Calculated properties

At the DFT (r2SCAN) level, Ba₂Cu₂FeO₆ in C2/m shows a TC of 282 K, a magnetic transition temperature from mean-field theory (MFT) of 350 K, a paramagnetic Curie temperature θp of 350 K, a spin wave (SW) bandwidth WSW of 127 meV, a spin-wave stiffness of 596 meV Å² and an exchange stiffness parameter of 3.1 pJ/m.
According to DFT (r2SCAN), Sr3Mn2RuO9 in P-3m1 has a TC of 449 K, a magnetic transition temperature from mean-field theory (MFT) of 564 K, a paramagnetic Curie temperature θp of 120 K, a spin wave (SW) bandwidth WSW of 151 meV, a spin-wave stiffness of 811 meV Å² and an exchange stiffness parameter of 7.4 pJ/m.
At the DFT (r2SCAN) level, MnCuAl₂ in P4/mmm shows a TC of 827 K.
According to DFT (r2SCAN), CaYRu₄ in F-43m has a TC of 529 K.
According to DFT (r2SCAN), CsHgFe₂Cl₈ in C2 has a TC of 48 K, a magnetic transition temperature from mean-field theory (MFT) of 78 K, a paramagnetic Curie temperature θp of 78 K, a spin wave (SW) bandwidth WSW of 16 meV, a spin-wave stiffness of 29 meV Å² and an exchange stiffness parameter of 0.30 pJ/m.
At the DFT (r2SCAN) level, K₃AgCd₂F₉ in P-3m1 shows a TC of 116 K.
According to DFT (r2SCAN), MgTi₄Te₈ in R-3m has a TC of 97 K, a magnetic transition temperature from mean-field theory (MFT) of 268 K, a paramagnetic Curie temperature θp of 258 K and a spin wave (SW) bandwidth WSW of 389 meV.
At the DFT (r2SCAN) level, Co₂Te₅ in C2/c shows a TC of 237 K, a magnetic transition temperature from mean-field theory (MFT) of 265 K, a paramagnetic Curie temperature θp of 265 K and a spin wave (SW) bandwidth WSW of 372 meV.